{"formula": "beta-Si3N4", "sg": "P6_3/m", "case": "nearest-neighbor Ge_Si–H_i pair, charge 0, spin 1/2, about Cs symmetry, nucleus: N with 2 Si at 1.72 Å and 1 Ge at 1.85 Å, 1.85 Å from the atom with the most spin", "xc": "DD-PBE0 on HSE06 geometries", "remark": "this charge is never the stable one", "isotropic part of the nitrogen-14 hyperfine tensor [MHz]": 11.0, "¹⁴N anisotropic hyperfine constant b (A∥ = a + 2b) [MHz]": 7.97, "e²Qq/h (¹⁴N) [MHz]": -1.97, "spin density integrated over the atom's Voronoi cell [electrons]": 0.139}